Computed values

| formula | space group | system | theory | remark | result |
|---|---|---|---|---|---|
| β-Si3N4 | - | C substitutional on Si adjacent to a Ti substitutional on Si (C(Si)–Ti(Si)), in its lowest form at each charge | hybrid DFT (HSE06) | the supercell may bias an open shell's anisotropy; its two charges lie on unlike sites or axes; it may have changed its form; not checked against measurements | transition level above the valence band top at -2% biaxial strain in the (001) plane (0/-1) 3.498 eV |
| HfO2 | Pca2_1 | La substitutional on Hf adjacent to a N substitutional on O (La(Hf)–N(O)), in its lowest form at each charge | hybrid DFT (HSE06) | the supercell may bias an open shell's anisotropy; its two charges lie on unlike sites or axes; a charge isn't stable at this strain; not checked against measurements | transition level above the valence band top at -2% biaxial strain in the (001) plane (+1/0) 1.776 eV |